First-principles data

Q: What does r²SCAN give for the Nb3 Se6 Zn1(0001) surface (P6322, No. 182)?
A: The surface formation energy is 0.37 J/m2.